First-principles data

formula, symmetry, functional, remark, highest-frequency Γ mode without LO–TO splitting [cm-1]
Cs4BiNbCl12, R-3m, PET-OMat-S (machine-learned potential), without LO-TO splitting, 343